Computed values

| Compound | Theory | Defect formation energy relative to the atom in c-Si [eV] |
|---|---|---|
| Si hopping along Si⁰-Si²⁺-O at a Si(001)/SiO2 interface, model A (entry 11: Si-Si 2.33 Å, Si-O-Si 138°) | PET-MAD (a learned potential) | 3.35 |